Simulation summary

Within PBEsol, harmonic, hexagonal LiZnSb (element: Sb) is found to have a one-dimensional root mean square displacement of antimony atoms at 298 K (PBEsol) of 0.101 Å.